DFT results

We ran r²SCAN on HfZr5In6 intermetallic in Immm and found that its absorption of a small sphere in water (400 to 700 nm) is 14 μm²/μm³ and its absorption of a small sphere in water (700 to 1350 nm) is 6.8 μm²/μm³.